First-principles data

According to r2SCAN meta-GGA, BaSrPt<sub>2</sub> (space group Amm2) has a N(E<sub>F</sub>) including spin-orbit coupling of 0.10 per eV per atom. According to r2SCAN meta-GGA, HfCo<sub>5</sub> (space group F-43m) has a N(E<sub>F</sub>) including spin-orbit coupling of 0.99 per eV per atom and an E<sub>coh</sub> (SOC) of 4.99 eV/atom.